First-principles data

We ran r2SCAN meta-GGA on CaNiIr2Ga4 (R-3m) and found that its states at Fermi level with spin-orbit coupling is 0.54 per eV per atom.
When Au3NbTi4 (P4/mmm) is calculated with r2SCAN meta-GGA, the states at Fermi level with spin-orbit coupling is 0.94 per eV per atom.
When Au4AgSr (F-43m) is calculated with r2SCAN meta-GGA, the states at Fermi level with spin-orbit coupling is 0.36 per eV per atom.
We ran r2SCAN meta-GGA on WTa4Hf (C2/m) and found that its states at Fermi level with spin-orbit coupling is 1.20 per eV per atom and its cohesive energy with spin-orbit coupling is 7.24 eV/atom.
We ran r2SCAN meta-GGA on SnPdRhLa (P-3m1) and found that its states at Fermi level with spin-orbit coupling is 0.64 per eV per atom.
When Ir2Hf (C2/m) is calculated with r2SCAN meta-GGA, the states at Fermi level with spin-orbit coupling is 0.41 per eV per atom and the cohesive energy with spin-orbit coupling is 7.13 eV/atom.
When Y6Co2Au (Immm) is calculated with r2SCAN meta-GGA, the states at Fermi level with spin-orbit coupling is 0.87 per eV per atom.
When Fe2Sb (P4/nmm) is calculated with r2SCAN meta-GGA, the states at Fermi level with spin-orbit coupling is 0.40 per eV per atom.
We ran r2SCAN meta-GGA on Sn4InAg3Ca2 (P-4m2) and found that its states at Fermi level with spin-orbit coupling is 0.21 per eV per atom.
When Pu3Pa2CeN6 (C2/m) is calculated with r2SCAN meta-GGA, the states at Fermi level with spin-orbit coupling is 0.46 per eV per atom.
We ran r2SCAN meta-GGA on Co2AuSn4 (R-3m) and found that its states at Fermi level with spin-orbit coupling is 0.47 per eV per atom.
We ran r2SCAN meta-GGA on ZrPdAuZn (F-43m) and found that its states at Fermi level with spin-orbit coupling is 0.58 per eV per atom.
When MgZrPt (Pnma) is calculated with r2SCAN meta-GGA, the states at Fermi level with spin-orbit coupling is 0.52 per eV per atom and the cohesive energy with spin-orbit coupling is 5.01 eV/atom.
We ran r2SCAN meta-GGA on BiAgPtPd (F-43m) and found that its states at Fermi level with spin-orbit coupling is 0.45 per eV per atom.
We ran r2SCAN meta-GGA on α-ThSi2-type americium disilicide and found that its states at Fermi level with spin-orbit coupling is 0.26 per eV per atom.
When Pd3Ta4Se16 (C2/m) is calculated with r2SCAN+rVV10, the states at Fermi level with spin-orbit coupling is 0.23 per eV per atom.